According to DFT (PBE), Co1 Fe2 Rh1 in Fm-3m, No. 225 has an atomic volume of 12.6 Å^3/atom.
According to DFT (r2SCAN), Ge3 Y1 in Cmcm, No. 63 has an atomic volume of 20.7 Å^3/atom.
According to DFT (r2SCAN), Ca1 Cd1 Pt1 in P-62m, No. 189 has an atomic volume of 22.0 Å^3/atom.
At the DFT (r2SCAN) level, Ga2 Sr1 Tl2 in I4/mmm, No. 139 shows an atomic volume of 26.3 Å^3/atom.